DFT results

With r²SCAN, we obtain for B in an interstitial site at the commensurate NiAl(110)/3C-SiC(111) interface with Si termination on the SiC side (1 solute per 1.16 nm², 10:14 surface unit cell match, twist angle 10.9°, SiC strain 1.4% and -0.6%) (remark: not checked against measurements; an idealized interface, with no sites tried inside the SiC; a lower, rearranged form isn't counted) a free-surface segregation energy from an interstitial site in bulk NiAl (negative if bound) (solute on the NiAl fracture surface) of -2.37 eV.
With r²SCAN, we obtain for oxygen interstitial at the coincident-site interface joining NiAl(110) to the Ta-terminated WC-type TaN(0001) face (1 solute per 1.51 nm², 13:20 surface unit cell match, twist angle 16.1°, TaN strain 1.5% and -0.6%) (remark: not checked against measurements; an idealized interface, with no sites tried inside the TaN; the host has moments that may be an artifact; the conductor would break within itself first) a free-surface segregation energy from an interstitial site in bulk NiAl (negative if bound) (solute on the NiAl fracture surface) of -2.68 eV.